DFT results

Within PBE, B2 TiAu (space group Pm-3m) is found to have a DOS near EF (about ±0.2 eV) of 1.171 states/eV per atom, a ⟨vF⟩ of 2.726 10⁵ m/s, a near-EF spin polarization of 24.87 %, a VRH shear modulus G of 33.62 GPa, a Hill-averaged Young's modulus of 93.10 GPa and a c11 of 149.4 GPa.
Within PBEsol, RbTiOSe (space group Pmm2) is found to have a DOS near EF (about ±0.2 eV) of 0.501 states/eV per atom, a ⟨vF⟩ of 1.935 10⁵ m/s, a near-EF spin polarization of 97.06 % and a highest spin moment of any atom of 0.682 μB.
Within rSCAN, Ag4InBi (space group P-6m2) (at 8 GPa) is found to have a DOS near EF (about ±0.2 eV) of 0.294 states/eV per atom.
B33 ZrNi (space group Cmcm) (-2.4% biaxial strain in the (001) plane) was studied in PBEsol, where its DOS near EF (about ±0.2 eV) equals 0.747 states/eV per atom, its ⟨vF⟩ equals 2.817 10⁵ m/s, its strain energy per atom equals 10.26 meV/atom and its avg. in-plane stress (+ = tension) equals -4.008 GPa.
Ag3In4Sn (space group Pm, No. 6) (+2% uniaxial strain along [001], other dimensions held) was studied in PBEsol, where its DOS near EF (about ±0.2 eV) equals 0.371 states/eV per atom, its strain energy per atom equals 1.697 meV/atom and its uniaxial stress (+ tensile, − compressive) equals 1.211 GPa.
W4MoN5 (space group Cm, No. 8) (at 8 GPa) was studied in revPBE, where its DOS near EF (about ±0.2 eV) equals 0.529 states/eV per atom.
Ti2VMoN2 (space group Imm2, No. 44) (+2% uniaxial strain along [010]) was studied in LDA, where its DOS near EF (about ±0.2 eV) equals 0.709 states/eV per atom, its strain energy per atom equals 5.167 meV/atom and its uniaxial stress (+ tensile, − compressive) equals 7.605 GPa.
Within RPBE, W5Ni (space group Cmmm) (at 7.5 GPa) is found to have a DOS near EF (about ±0.2 eV) of 0.799 states/eV per atom.
Within PBEsol, La2Ni2GaAs (space group Imm2) (+1.5% biaxial strain in the (001) plane) is found to have a DOS near EF (about ±0.2 eV) of 0.648 states/eV per atom, a strain energy per atom of 2.622 meV/atom and an avg. in-plane stress (+ = tension) of 1.543 GPa.
α-Sc (+2.25% biaxial strain in the (10-10) plane) was studied in TPSS, where its DOS near EF (about ±0.2 eV) equals 2.128 states/eV per atom and its ⟨vF⟩ equals 2.151 10⁵ m/s.
NiIn4AuSn4 (space group C2, No. 5) was studied in PBE (remark: doubtful), where its DOS near EF (about ±0.2 eV) equals 0.302 states/eV per atom.
Within PBE, W2HfSi6 (space group C2/m, No. 12) is found to have a DOS near EF (about ±0.2 eV) of 0.219 states/eV per atom.
Na2AgSn (space group P63/mmc, No. 194) (+2.25% uniaxial strain along [0001], other dimensions held) was studied in PBE, where its DOS near EF (about ±0.2 eV) equals 0.547 states/eV per atom, its strain energy per atom equals 0.859 meV/atom and its uniaxial stress (+ tensile, − compressive) equals 0.579 GPa.
Within PBE+D3(BJ), ScGaTe3 (space group P3m1, No. 156) is found to have a DOS near EF (about ±0.2 eV) of 0.294 states/eV per atom.
Within LAK, cubic ZrN is found to have a DOS near EF (about ±0.2 eV) of 0.313 states/eV per atom.
MoWP2I2 (space group P-6m2) was studied in LDA, where its DOS near EF (about ±0.2 eV) equals 0.684 states/eV per atom.
BaSc2ZrS4 (space group C2/m, No. 12) was studied in WC, where its DOS near EF (about ±0.2 eV) equals 0.403 states/eV per atom.
RuCoSi2 (space group P4/mmm, No. 123) (at 9 GPa) was studied in PW91, where its DOS near EF (about ±0.2 eV) equals 0.464 states/eV per atom.
Within r2SCAN, BaNb3O6 (space group R3m) is found to have a DOS near EF (about ±0.2 eV) of 0.316 states/eV per atom.
Within r2SCAN+D3(BJ), Li3In (space group Fm-3m, No. 225) is found to have a DOS near EF (about ±0.2 eV) of 0.364 states/eV per atom, a ⟨vF⟩ of 9.197 10⁵ m/s, a VRH shear modulus G of 16.75 GPa, a Hill-averaged Young's modulus of 41.71 GPa, a c11 of 36.45 GPa and a c12 of 22.64 GPa.
hexagonal close-packed Sn was studied in LDA, where its DOS near EF (about ±0.2 eV) equals 0.489 states/eV per atom, its ⟨vF⟩ equals 13.32 10⁵ m/s and its energy per atom referenced to the I4/mmm structure equals 3.14 meV/atom.
Within PBEsol, Ni3In2Bi2 (space group C2/m) (-2.4% biaxial strain in the (010) plane) is found to have a DOS near EF (about ±0.2 eV) of 0.501 states/eV per atom, a strain energy per atom of 7.282 meV/atom and an avg. in-plane stress (+ = tension) of -2.567 GPa.
SnZnSe2 (space group P4/mmm, No. 123) (on the lattice of SnZnTe2) was studied in LDA, where its DOS near EF (about ±0.2 eV) equals 0.531 states/eV per atom and its ⟨vF⟩ equals 5.115 10⁵ m/s.
CrFeCl4 (space group Cm) (+2.4% biaxial strain in the (001) plane) was studied in rev-vdW-DF2, where its DOS near EF (about ±0.2 eV) equals 0.683 states/eV per atom, its near-EF spin polarization equals -49.90 %, its highest spin moment of any atom equals 3.610 μB, its strain energy per atom equals 5.609 meV/atom and its avg. in-plane stress (+ = tension) equals 1.803 GPa.
NaLiBa6N2 (space group P-6m2) (+1% biaxial strain in the (0001) plane) was studied in PW91, where its DOS near EF (about ±0.2 eV) equals 0.751 states/eV per atom.
Co3LaB (space group Pm-3m, No. 221) was studied in PBE, where its DOS near EF (about ±0.2 eV) equals 0.697 states/eV per atom, its near-EF spin polarization equals -50.70 % and its highest spin moment of any atom equals 0.222 μB.
NiAl2 (space group Immm) (-2.4% biaxial strain in the (001) plane) was studied in r2SCAN, where its DOS near EF (about ±0.2 eV) equals 0.303 states/eV per atom, its ⟨vF⟩ equals 6.662 10⁵ m/s, its strain energy per atom equals 5.679 meV/atom and its avg. in-plane stress (+ = tension) equals -2.118 GPa.
Within r2SCAN, Fe2SeTe (space group Pmmn, No. 59) (-2.4% uniaxial strain along [001]) is found to have a DOS near EF (about ±0.2 eV) of 0.924 states/eV per atom, a near-EF spin polarization of -40.00 % and a highest spin moment of any atom of 2.324 μB.
Within PBEsol, a nanosheet of ZrSnSe4 is found to have a DOS near EF (about ±0.2 eV) of 0.196 states/eV per atom.
Within r2SCAN, Ti2MoIrSi4 (space group Pm) (remark: doubtful: the average over energy may be far from the value at the Fermi level itself, and can even change the other way) is found to have a DOS near EF (about ±0.2 eV) of 0.463 states/eV per atom.
Within PBE, Ni3Ru2Al3 (space group Pmm2, No. 25) is found to have a DOS near EF (about ±0.2 eV) of 0.919 states/eV per atom.
CoPtSi2 (space group Pmm2, No. 25) was studied in AM05 (remark: doubtful), where its DOS near EF (about ±0.2 eV) equals 0.501 states/eV per atom.